Computed values

TlZn$_2$Mn$_3$ [P4/mmm]
functional: PET-OMat-S (machine-learned potential)
shear modulus (Hill average): 26.99 GPa
Young's modulus (Hill average): 70.86 GPa
elastic constant C11: 72.46 GPa
elastic constant C12: 57.37 GPa
elastic constant C13: 56.20 GPa
elastic constant C33: 85.58 GPa

Ga$_6$P$_2$AsSb$_3$ [Pm]
functional: PET-MAD-S 1.6 (machine-learned potential)
shear modulus (Hill average): 36.47 GPa
Young's modulus (Hill average): 90.70 GPa
Poisson's ratio (Hill average): 0.243
Vickers hardness (empirical estimate): 5.507 GPa
longitudinal speed of sound in a polycrystal: 4.579 km/s
transverse speed of sound in a polycrystal: 2.666 km/s